Computed values

Q: What does PBEsol give for O at the Σ11 (332)[1-10] symmetric tilt grain boundary of fcc Cu (solute coverage of one atom per 1.20 nm²) (remark: only its sign in r2SCAN was checked against measurements)?
A: The Rice-Wang strengthening energy per solute atom (positive = strengthening, negative = embrittling), solute left at its as-cleaved site is -0.93 eV.

Q: What does r2SCAN give for Al substituting for Ti at the coincidence interface of C54 TiSi2(001) with Ta-terminated WC-type TaN(0001) (1.38 nm² per solute atom, 7:19 coincidence of surface unit cells, 4.2° in-plane rotation, strain in TaN of -1.2% and -1.8%, a-axis shortest and c-axis longest) (remark: this method missed its lab check; an idealized interface, with no sites tried inside the TaN; the host has moments that may be an artifact; the conductor would break within itself first)?
A: The free-surface minus interface segregation energy per solute atom (Rice-Wang, negative = embrittling), with the solute on the TiSi₂ fracture surface is -0.25 eV and the change in ideal work of separation per unit area on solute segregation, solute remaining on the TiSi₂ surface is -0.03 J m⁻².

Q: What does PBEsol give for IrAl (CsCl prototype), Σ3 (111)[1-10] symmetric tilt GB, H interstitial (solute coverage of one atom per 0.62 nm²) (remark: not checked against measurements; the fracture surfaces are metastable)?
A: The ΔW_sep per solute atom (Rice-Wang), solute at the most stable site of either fracture surface, negative for embrittlement is -0.92 eV.

Q: What does r2SCAN+rVV10 give for interstitial C at the coincidence interface of NiAl(110) with two sheets of graphene (solute coverage of one atom per 1.04 nm², surface unit cells matched 9:20, relative rotation 30°, 0.8% and -1.2% strain on graphene) (remark: the same calculation in r2SCAN missed its lab check; an idealized interface, with no sites tried inside the graphene; may not be fully relaxed)?
A: The W_sep(with solute) − W_sep(clean) per solute atom (Rice-Wang, solute on the graphene fracture surface) is 5.63 eV and the change in the work of separation per area (solute on the graphene fracture surface) is 0.87 J/m².

Task: estimate the RPBE result for P substituting for Al at the metastable form of the coincidence interface of IrAl(110) with O-terminated α-quartz SiO2(0001) (1.27 nm² of interface per solute atom, surface cell ratio 10:6, relative rotation 0°, residual SiO₂ strain 1.4% / -0.6%) (remark: the same calculation in r2SCAN missed its lab check; an idealized interface, with no sites tried inside the SiO2; the partner has distorted; the clean interface may be only metastable; the conductor would break within itself first; the fracture surfaces are metastable; the bare oxygen-rich face may have a lower form).
Answer: free-surface minus interface segregation energy per solute atom (Rice-Wang, negative = embrittling), with the solute on the IrAl fracture surface -2.01 eV

Task: estimate the RPBE result for P_Al at the NiAl(110)//Ru(0001) CSL interface (area per solute 0.93 nm², surface cell ratio 8:15, relative rotation 30°, residual Ru strain -0.2% / -2.2%) (remark: the same calculation in r2SCAN missed its lab check; an idealized interface, with no sites tried inside the Ru; the conductor would break within itself first).
Answer: free-surface minus interface segregation energy per solute atom (Rice-Wang, negative = embrittling), with the solute on the NiAl fracture surface -0.46 eV

Task: estimate the r2SCAN result for S at the coincidence interface of Ir(111) with N-terminated TiN(111) (one solute atom per 1.02 nm², matched at 16:13 surface cells, rotated by 13.9°, TiN strained by 0.8% and 0.8%) (remark: this method missed its lab check; an idealized interface, with no sites tried inside the TiN).
Answer: free-surface minus interface segregation energy per solute atom (Rice-Wang, negative = embrittling), with the solute on the TiN fracture surface 0.59 eV and change in ideal work of separation per unit area on solute segregation, solute remaining on the TiN surface 0.09 J m⁻²

Task: estimate the PBEsol result for interfacial Ag in the Cu(111)/Ta-TaN(0001) coincidence interface (Ta-terminated TaN, WC structure type) (0.66 nm² of interface per solute atom, surface cell ratio 4:3, relative rotation 30°, residual TaN strain -0.6% / -0.6%) (remark: the same calculation in r2SCAN missed its lab check; an idealized interface, with no sites tried inside the TaN; the conductor would break within itself first).
Answer: solute-induced change in the work of separation per solute atom in the Rice-Wang model, solute on the Cu side after fracture (negative = embrittling) -0.52 eV

Q: What does RPBE+D4 give for interstitial C at the coincidence interface of Al-terminated θ-CuAl2(001) with two sheets of graphene (solute coverage of one atom per 1.08 nm², surface unit cells matched 3:20, relative rotation 15°, 3.5% and -0.4% strain on graphene) (remark: the same calculation in r2SCAN missed its lab check; an idealized interface, with no sites tried inside the graphene)?
A: The W_sep(with solute) − W_sep(clean) per solute atom (Rice-Wang, solute on the graphene fracture surface) is 5.00 eV.

Task: estimate the r2SCAN result for S substituting for Si at the coincidence interface of tetragonal MoSi2(110) with bcc Ta(110) (area per solute 1.06 nm², surface cell ratio 3:7, relative rotation 24.7°, residual Ta strain 1.4% / -3.1%) (remark: this method missed its lab check; an idealized interface, with no sites tried inside the Ta; the conductor would break within itself first).
Answer: free-surface minus interface segregation energy per solute atom (Rice-Wang, negative = embrittling), with the solute on the MoSi₂ fracture surface -1.50 eV and change in ideal work of separation per unit area on solute segregation, solute remaining on the MoSi₂ surface -0.23 J m⁻²

Q: What does PBEsol give for C in an interstitial site at the commensurate MoSi₂(110)/TiN(111) interface, MoSi₂ in its tetragonal form and TiN with N termination (0.71 nm² of interface per solute atom, surface cell ratio 4:9, relative rotation 0.1°, residual TiN strain 0.9% / 0.6%) (remark: the same calculation in r2SCAN missed its lab check; an idealized interface, with no sites tried inside the TiN; the fracture surfaces are metastable)?
A: The free-surface minus interface segregation energy per solute atom (Rice-Wang, negative = embrittling), with the solute on the TiN fracture surface is -0.85 eV.

Task: estimate the RPBE result for Pd at the Σ5 (210)[001] symmetric tilt grain boundary in bcc Mo (one solute atom per 0.89 nm²) (remark: only its sign in r2SCAN was checked against measurements).
Answer: ΔW_sep per solute atom (Rice-Wang), solute at the most stable site of either fracture surface, negative for embrittlement -0.96 eV